Relaxed structures from a DFT study of Al on Ti's site next to F on O's site in TiO2 (P42/mnm)

They can include metastable forms, forms that only their symmetry keeps from distorting, and reference structures, such as a clean host or a free molecule. Many lattices were held, and may come from another functional. Learned potentials proposed many of the starting structures, and made any amorphous part.

A supercell with the defect (1 Al, 1 F, 95 O and 47 Ti atoms, charge +1, net moment 1 μB), relaxed in HSE06:
144
Lattice="0 9.1924 8.8595 9.1924 0 -8.8595 0 9.1924 -8.8595" pbc="T T T"
O 7.803 7.813 -14.774
O 8.299 5.49 -13.284
O 5.493 8.3 -13.293
O 8.314 10.07 -13.299
Ti 6.977 11.469 -13.318
O 7.794 7.794 -11.808
Ti 4.57 9.199 -11.821
O 6.008 10.591 -11.815
O 7.792 12.376 -11.825
Ti 9.146 13.782 -11.818
Ti 9.162 9.21 -11.741
O 8.294 5.49 -10.339
Ti 6.937 6.941 -10.312
O 5.489 8.295 -10.336
O 3.698 10.078 -10.34
O 8.301 10.086 -10.332
Ti 6.83 11.445 -10.34
O 5.496 12.89 -10.331
O 8.303 14.687 -10.338
O 7.78 3.192 -8.861
O 5.99 6.005 -8.857
O 3.19 7.785 -8.855
O 7.789 7.785 -8.86
Al 0.08 9.124 -8.854
Ti 4.572 9.123 -8.862
O 6.006 10.598 -8.861
O 3.17 12.359 -8.856
O 7.788 12.382 -8.856
Ti 9.181 13.731 -8.864
O 6.015 15.207 -8.857
F 8.326 0.869 -7.467
Ti 6.77 2.432 -7.4
O 5.477 3.717 -7.385
O 3.694 5.496 -7.37
O 8.291 5.487 -7.379
Ti 6.874 6.851 -7.38
Ti 2.233 6.953 -7.385
O 0.885 8.31 -7.396
O 5.488 8.298 -7.381
O 3.693 10.076 -7.38
O 8.301 10.081 -7.388
Ti 2.235 11.43 -7.427
Ti 6.884 11.514 -7.393
O 5.495 12.89 -7.39
O 8.307 14.692 -7.383
Ti 6.907 16.099 -7.341
O 6.02 1.397 -5.928
O 3.19 3.199 -5.9
O 7.793 3.169 -5.924
Ti 4.538 4.556 -5.875
O 1.403 6.004 -5.901
O 5.995 6.003 -5.897
O 3.187 7.785 -5.899
O 7.79 7.79 -5.912
Ti 9.094 9.146 -5.942
Ti 4.621 9.25 -5.92
O 1.379 10.581 -5.91
O 6.007 10.593 -5.902
O 3.193 12.373 -5.914
O 7.792 12.374 -5.899
Ti 4.548 13.655 -5.924
O 6.025 15.212 -5.918
Ti 0.093 9.079 -5.8
O 0.897 3.701 -4.425
O 5.489 3.696 -4.435
O 3.708 5.481 -4.422
O 8.3 5.491 -4.432
Ti 2.407 6.879 -4.432
Ti 6.813 6.867 -4.403
O 0.907 8.282 -4.419
O 5.491 8.297 -4.424
O 3.704 10.088 -4.426
O 8.314 10.069 -4.427
Ti 2.244 11.479 -4.408
Ti 6.99 11.474 -4.422
O 0.893 12.891 -4.437
O 5.493 12.89 -4.426
O 3.711 14.672 -4.444
Ti 2.387 16.052 -4.432
Ti 6.843 16.07 -4.429
Ti 0.003 4.629 -2.954
O 6.008 5.997 -2.957
O 3.197 7.78 -2.952
Ti 4.598 9.218 -2.96
O 1.401 10.595 -2.958
O 3.186 12.387 -2.959
Ti 4.638 13.805 -2.991
O 1.406 15.195 -2.963
O 5.993 15.193 -2.965
O 3.191 16.978 -2.967
O 3.193 3.181 -2.946
Ti 4.654 4.539 -2.937
O 1.411 5.996 -2.946
O 7.8 7.822 -2.934
O 6.018 10.587 -2.933
O 7.797 12.365 -2.937
O 0.891 3.705 -1.473
O 3.713 5.485 -1.473
Ti 2.284 6.859 -1.484
O 0.897 8.301 -1.475
O 5.491 8.302 -1.471
O 3.704 10.092 -1.478
Ti 2.351 11.539 -1.475
Ti 6.765 11.586 -1.471
O 0.892 12.894 -1.476
O 5.47 12.917 -1.477
O 3.694 14.694 -1.492
Ti 2.201 16.085 -1.486
O 0.899 17.49 -1.462
Ti 2.339 2.32 -1.449
Ti 6.983 6.971 -1.439
O 8.31 10.084 -1.386
O 1.356 1.371 -0.005
Ti 0.011 4.57 -0.01
Ti 4.623 4.703 0.004
O 1.407 6 -0.002
O 3.195 7.786 0.002
O 7.83 7.849 -0.023
Ti 0.055 9.205 0.02
Ti 4.599 9.156 -0.012
O 1.405 10.595 0.004
O 6 10.607 -0.001
O 3.191 12.399 -0.004
Ti 4.479 13.913 -0.01
O 1.406 15.196 0.001
O 0.888 3.696 1.474
O 3.71 5.483 1.472
Ti 2.314 6.904 1.477
O 0.896 8.296 1.473
O 5.496 8.305 1.471
O 3.702 10.093 1.48
Ti 2.281 11.446 1.497
O 0.891 12.895 1.478
Ti 0.03 4.641 2.949
O 1.413 5.993 2.944
O 3.199 7.778 2.946
Ti 4.615 9.229 2.949
Ti 0.02 13.834 2.941
O 1.409 10.602 2.954
O 0.909 8.281 4.407
O 3.703 10.085 4.428
Ti 2.236 11.489 4.444
Ti 0.127 9.092 5.829
O 1.37 10.586 5.913
